Computed values

formula  space group  case  theory  remark  result
gaseous Ru(CNMe)⁺  -  quartet, cation of: (methyl isocyanide)ruthenium  ωB97X-D3(BJ)  -  Hirshfeld charge on Ru 0.72 e; Hirshfeld charge on the methyl isocyanide ligand 0.28 e; Hirshfeld atomic spin population of ruthenium 2.94; Hirshfeld spin population on the methyl isocyanide ligand 0.06
wurtzite GaN  P63mc  Zr dopant on a Ga site, charge +1, atom: Ga with 4 N at 1.93 to 1.97 Å, 3.3 Å from the defect  r2SCAN  -  ground-state q_Bader(Ga) 1.61 e; Bader charge difference Δq of Ga (defective minus pristine crystal) 0.00 e
monoclinic HfO2  -  As dopant on an O site, 3-fold Hf-coordinated O site, mean distance 2.08 Å, total magnetic moment 0 μB for q = +7 and 1 μB for q = +6  DD-r2SCAN  it has rearranged away from the named sites; one charge is never the lowest (negative U); an unsure charge correction; the carrier changes its orbital on the way; one vibration describes it poorly; the host also self-traps holes; such barriers missed their lab check, and real ones can be far lower  classical hole capture barrier at charge +6 from the configuration coordinate diagram 0.01 eV; hole capture barrier from Marcus theory (initial charge state +6) 0.00 eV
corundum (Al2O3)  -  pair made of the O vacancy and the Al vacancy, most stable geometry for each charge state  HSE06  not checked against measurements  (0/-) defect level above the top of the valence band 1.64 eV; linear pressure coefficient of ε(0/-1) − E_VBM 3 meV/GPa; d(EC − ET)/dp, 0/-1 level 49 meV/GPa
cubic AlP  -  Ta dopant on an Al site, charge-neutral, N↑ − N↓ = 2  r2SCAN  -  tantalum–phosphorus distance for the 4 closest phosphorus neighbors 2.44 angstrom; Ta–P stretching force constant for the 4 nearest P neighbors 9.5 eV/Å²
the reaction MoO2Cl2(g) + 5 SiH3CH3(g) → MoSi2(s) + SiCl2(g) + 2 SiO(g) + 15/2 H2(g) + 5 CH3(g)  -  -  optB88-vdW//rev-vdW-DF2  this method missed its lab check, putting depositions too far uphill  reaction energy (electronic) 12.52 eV; ΔG_rxn (200 °C, each gas at 1 bar) 5.84 eV; ΔG_rxn (300 °C, each gas at 1 bar) 4.64 eV; ΔG_rxn (400 °C, each gas at 1 bar) 3.43 eV
Si  Fd-3m  scandium on a silicon site at a coherent twin boundary (CTB) on (111), charge state -1  HSE06 on r2SCAN geometries (VASP)  not checked against measurements; a lower structure may be missing  segregation energy at the site closest to the fault plane (negative = bound) -0.043 eV; ΔE_seg (most favorable site near the fault, negative = segregation favored) -0.041 eV
gaseous SiH3O  -  name: siloxy radical  binary-encounter-Bethe (BEB) theory on Hartree-Fock orbitals with an ωB97M-V threshold  not checked against measurements  E(σ_max) for electron-impact ionization 77 eV
wurtzite GaN alloyed with Ca and Ta at 4.17% and 2.08% of the cation sites, respectively  -  unstressed, disorder represented by a single Ga45Ca2TaN48 quasirandom cell  r2SCAN  not checked against measurements  thickness-mode electromechanical coupling coefficient kt² 1.8 %
titanium carbide (TiC)  Fm-3m  randomly distributed substitutional Cl on C sites, 12% of C sites, equivalent to 5.8 per 100 total lattice sites  r2SCAN on PBEsol geometries  -  approx. Ti share of PDOS(EF) 87 %; approx. C share of PDOS(EF) 12 %; approx. Cl share of PDOS(EF) 2 %
interstitial nitrogen impurity at the [1-10]-axis Σ9 (221) symmetric tilt boundary in RuAl (CsCl prototype)  -  boundary loaded with 3.75 solute atoms per nm²  LAK + Landauer transport  the same calculation in r2SCAN missed its lab check on pure metals' clean boundaries; may not be converged  impurity-induced excess boundary resistance (resistance × area) 0.486 fΩ m²; RA 1.39 fΩ m²; mean electron reflection probability 65.6 %; conductance per area from the Landauer formula 0.4733 ×10¹⁵ S/m²
W(110)/monoclinic HfO2(010)/W(110) with an excess of 5.6 O atoms nm⁻²  -  O atom (bonded to 1 Al at 1.87 Å, 2 Hf at 2.06 to 2.15 Å and 1 W at 2.59 Å; bonded to the added Al; 1.7 Å into the monoclinic HfO2(010) from the electrode's outer plane) at Al on W's site (in the electrode's outer plane) in a stack  PBEsol ΔSCF on r2SCAN geometries  atoms' shifts narrowly missed their lab check; one small model of the interface; the shift's zero is unsure by a few tenths of an eV  ΔEB(O 1s) with respect to the mean EB 3 to 5.5 Å from the metal in monoclinic HfO2(010) without the defect -0.22 eV; initial-state term of ΔEB(O 1s) relative to the mean EB at 3–5.5 Å from the metal in defect-free monoclinic HfO2(010) 0.21 eV; total minus initial-state O 1s binding-energy shift, both referenced to the average 3–5.5 Å from the metal in monoclinic HfO2(010) without the defect -0.43 eV
Si(001)-(2×1)-H surface with the in-plane lattice strained +1.5% from its unstrained value  -  neutral P atom on Si's site, surface supercell of 2.44 nm²  RPBE//r2SCAN+rVV10  r2SCAN+rVV10 missed its lab check  E_seg(9→1), top layer, negative = favourable 0.00 eV; segregation energy from layer 9 to layer 2, negative if favorable -0.12 eV; E_seg(9→3), inter-row site, negative = favourable 0.19 eV; layer-9-to-layer-3 segregation energy, beneath-dimer-row position, negative values favour segregation -0.25 eV; E_seg, 9th → 4th layer, between dimer rows (negative if favorable) 0.14 eV; fourth-layer segregation energy under a dimer row, referenced to the ninth layer, negative if favourable -0.15 eV
O vacancy near where Al2O3 meets the cation-terminated (001) face of In0.5Ga0.5As  -  0.1 Å into the In0.5Ga0.5As from interface 1, the upper cation-terminated (001) face of In0.5Ga0.5As against Al2O3, total charge 0, reaction: the O vacancy + H2 → 2 H on its cations  HISS  one path at one site in one model; an end point may not be fully relaxed; not checked against measurements  forward energy barrier 2.16 eV; reverse energy barrier 0.99 eV; EFS − EIS 1.16 eV
wurtzite Al0.75Sc0.25N with 16.7% La on the cation sublattice  -  (0001)-oriented film at -1% epitaxial strain, biaxial, one Al28Sc12La8N48 special quasirandom structure, uniform switching through the hexagonal layered (h-BN-type) phase  PBEsol  not checked against measurements  polarization switching barrier 316.4 meV per formula unit; energy of the switched state referenced to the as-built state, dopants staying on the same sites -6.9 meV per formula unit; ½ΔP on switching, c-axis component 108.1 μC cm⁻²
Al5Mo  R-3c  Al on Mo's site  r2SCAN  -  Ω_rel (supercell size: 192 sites) 5.6 Å3
a-SiO2 with a surface OH coverage of 4.1 per nm²  -  reaction Mo(cht)(CO)3 → Mo(cht)(CO)2* + CO (Mo(cht)(CO)3 = tricarbonyl(cycloheptatriene)molybdenum) at a full inhibitor layer of bis(dimethylamino)dimethylsilane (bound by SiMe2(NMe2)2 + H* → SiC4H12N* + C2H7N; 2.1 per nm²), less one molecule per cell,, 10 Pa gas pressure, 1.45 nm² cell  transition-state theory on rev-vdW-DF2//r2SCAN+rVV10  not checked against measurements; a lower path may exist; an unconfirmed saddle; one patch of a glass that a learned potential made; the reference layer relaxed to a lower form; the slab has a lower form; with estimated vibrations  kB T² d ln k/dT for the reaction from the adsorbed state at 250 °C 1.87 eV; log10 of the surface reaction rate constant relative to the adsorbed state, k in s⁻¹, T = 250 °C -5.2; log10 of the backward rate constant (s⁻¹) at 250 °C 9.9; log10 of the reactive sticking coefficient at 250 °C -17.7
wurtzite GaN with Mg on 2.08% of the cation sites and O on 2.08% of the anion sites  -  stress-free, one quasi-random Ga47MgN47O cell, lowest unconstrained path found for polarization reversal in 48 formula units  r2SCAN+rVV10  -  volume per cation at the transition state 23.20 Å3; c/a ratio at the saddle point 1.640; calculated VBM–CBM gap (at the transition state) 2.16 eV
(100)-(2×1) Si0.5Ge0.5 with one H on each dimer atom  -  etch step (*Ge)(*GeH)(*Si)SiH + HF(g) + HF(g) → (*Ge)(*GeH)(*Si)SiF + HF(g) + H2(g) (HF replacing H, with a second HF as the proton's relay), initial bond lengths at one Si site: Si–H 1.49 Å, Si–Si 2.36 Å, Si–Ge 2.40 and 2.45 Å, cell area 1.22 nm²  ωB97M-V//r2SCAN+rVV10  not checked against measurements; one random arrangement of the alloy  total adsorption energy of both molecules before reaction, negative if bound -0.50 eV; ΔEr from isolated reactants to desorbed products -0.96 eV; energy of the adsorbed product state with respect to the separated reactants -1.39 eV; ΔE_des for both gaseous products 0.43 eV
polar orthorhombic (Pca21) ZrO2 with Ti on 18.8% of the cation sites  -  stress-free, one quasi-random Zr26Ti6O64 cell, single domain, axis 1 the long one and 3 along the polarization as counted from fluorite  r2SCAN  not checked against measurements; uncertain, as one strain is very soft  piezoelectric charge coefficient (d31) -22.9 pm/V; piezoelectric charge coefficient (d32) -3.4 pm/V; piezoelectric charge coefficient (d15) -19.8 pm/V; piezoelectric charge coefficient (d24) 7.0 pm/V
gas-phase ion-pair formation e⁻ + ZnMeF → ZnF⁻ + CH3⁺ + e⁻  -  -  ωB97M-V//ωB97X-D3(BJ)  not checked against measurements  0 K thermochemical threshold energy 11.05 eV
Mo(CO)6 adsorbed on hydroxylated wurtzite ZnO(10-10), with 3.0 terminal OH, 3.0 bridging OH and 3.0 H2O per nm²  -  coverage 0.75 per nm², intact  r2SCAN+rVV10  -  Q_Bader(adsorbate), net -0.02 e; change in vacuum level on adsorption 0.05 eV
dissociative electron ionisation of an isolated TiF4(CO) molecule into TiF4⁺, neutral CO and 2 outgoing electrons  -  -  PBE0-D3(BJ)//ωB97X-D3(BJ)  not checked against measurements  0 K thermochemical threshold energy 14.44 eV
amorphous Si3N4 film surface with NH2 and NH site densities of 4.3 and 4.3 nm⁻², respectively  -  reaction RuO4 → RuO4* (in which the surface's Si-N bond parts) at a full inhibitor layer of HCOOH (bound by HCOOH + NH2* → CHO2* + NH3; 4.3 per nm²), 10 Pa gas pressure, 1.16 nm² cell  transition-state theory on rev-vdW-DF2//r2SCAN+rVV10  not checked against measurements; from a constrained structure, not a true saddle; its edge-sharing tetrahedra may be unusually reactive; one patch of a glass that a learned potential made; other bonds change too; the slab has a lower form; with estimated vibrations  log10 of the surface reaction rate constant relative to the adsorbed state, k in s⁻¹, T = 250 °C -23.9
the reaction Ru(acac)2(CO)2(g) + 3 O2(g) → Ru(s) + 12 CO(g) + 7 H2(g)  -  acac: acetylacetonate  r2SCAN+rVV10//rev-vdW-DF2  this method missed its lab check, putting depositions too far uphill  reaction energy (electronic) 5.74 eV; ΔG_rxn (200 °C, each gas at 1 bar) -6.64 eV; ΔG_rxn (300 °C, each gas at 1 bar) -8.79 eV; ΔG_rxn (400 °C, each gas at 1 bar) -10.94 eV
(La, Li) co-doped SrTiO3 perovskite (1 La and 1 Li on Sr sites per 8 f.u.)  -  lowest arrangement found, stress-free, space group Amm2, pseudocubic axes a ≤ b ≤ c  PBEsol on r2SCAN+rVV10 geometries  not checked against measurements  average oxygen Born charge along a -3.13 e; average O Born charge Z* parallel to b -3.04 e; avg. O Born effective charge (BEC, cc component) -3.04 e
AlN(0001):H  -  reaction Ga(CH3)3(g) + H* → Ga(CH3)2* + CH4(g) (exchange with a surface group; the molecule's C atom bonds to the surface group's H atom, and the rest of the molecule stays on the surface) at a surface Al atom, three-quarters of the surface atoms H-terminated, A = 1.00 nm² per cell  RPBE//r2SCAN+rVV10  not checked against measurements; other bonds change too; the product isn't quite the equation's  reaction energy after desorption of the gaseous product, relative to the separated reactants 0.58 eV; pre-desorption reaction energy, from separated reactants to adsorbed products 0.65 eV; desorption energy of the gaseous product -0.08 eV
a-InGaZnO4 cooled at a rate of 3 × 10¹² K/s  -  In atom (bonded to 6 O at 2.12 to 2.30 Å), defect-free quenched configuration #5  LAK on r2SCAN geometries  such values missed their lab check, which had only other elements; a learned potential made the glass  ¹¹⁵In NMR quadrupolar coupling parameter C_Q 111 MHz
amorphous In-Ga oxide (In:Ga = 1:1)  -  mean spectrum of 8 random O atoms, defect-free, quenched sample 2, 1 eV broadening, energy scale calibrated to ZnO's measured peak  r2SCAN with a full core hole  such values missed their lab check; a learned potential made the glass  O K-edge XANES onset energy at σ = 0.25 Mb 531.99 eV; O K-edge absorption centroid position in the 528–548 eV window 538.49 eV; O K-edge XAS peak position (1st of 2 peaks) 534.7 eV; absorption peak position E_peak at the O K edge (peak 2 of 2) 537.9 eV
dissociation of adsorbed CHCHCCHCH into adsorbed CHCHCCHC and H on Ni(111)  -  -  rev-vdW-DF2  not checked against measurements  reaction energy for separately adsorbed reactants and products 0.10 eV
the gas-phase dissociative electron attachment e⁻ + TaO2(OH) → TaO2⁻ + OH  -  -  PBE0-D3(BJ)//ωB97X-D3(BJ)  not checked against measurements  0 K thermochemical threshold energy 2.74 eV
adsorbed SiHCH3 on Si–Ti-terminated C54-TiSi2(131) (lattice constants ordered a < b < c)  -  -  r2SCAN+rVV10//rev-vdW-DF2  the same calculation in rev-vdW-DF2 missed its lab check  formation energy (gas-phase references: CH4, SiH4, H2) -1.21 eV